First-principles data

[PW91] Ag1 Co1 Zn2 in P4/mmm, (001) in-plane biaxial strain of -0.5% (remark: doubtful): DOS near EF (about ±0.2 eV) = 0.544 states/eV per atom
[PBEsol] Mg4CdZnO6 in P2/m: cell length a = 5.286 Å, cell length b = 3.043 Å, c-axis lattice parameter = 7.507 Å, calculated density = 5.101 g/cc, mean distance to the closest neighbouring atom = 2.116 Å, β (conventional cell) = 90.11 degrees